Computed values

Task: estimate the HSE06 result for trigonal Hg₃Pb₃Se₂Te₄ [#156].
Answer: calculated lowest direct band-gap energy E_dir 0.880 eV

Q: What does PBEsol give for cubic InBSBr₄ [#216]?
A: The atomic volume is 29 Å^3/atom.